## tetragonal AgMg2GaS4 in #121, pair: Ag Mg
a learned potential, in random cells that it relaxed and DFT didn't results
MLIP ordering energy (MLIP-relaxed cells, no DFT relaxation): 38 meV/atom

## monoclinic LiSrYS3 in #12, pair: Sr Y
a learned potential, in random cells that it relaxed and DFT didn't results
MLIP ordering energy (MLIP-relaxed cells, no DFT relaxation): 66 meV/atom

## Ba4InTaO8 in Cmmm, pair: In Ta
a learned potential, in random cells that it relaxed and DFT didn't results
MLIP ordering energy (MLIP-relaxed cells, no DFT relaxation): 20 meV/atom

## tetragonal ordered Hg0.25Zn0.75Te in #121, pair: Hg Zn
a learned potential, in random cells that it relaxed and DFT didn't results
MLIP ordering energy (MLIP-relaxed cells, no DFT relaxation): 3 meV/atom

## tetragonal SrCaMg in #129, pair: Ca Sr
a learned potential, in random cells that it relaxed and DFT didn't results
MLIP ordering energy (MLIP-relaxed cells, no DFT relaxation): 7 meV/atom

## monoclinic Cu2CdGeTeS3 in #8, pair: S Te
a learned potential, in random cells that it relaxed and DFT didn't results
MLIP ordering energy (MLIP-relaxed cells, no DFT relaxation): 4 meV/atom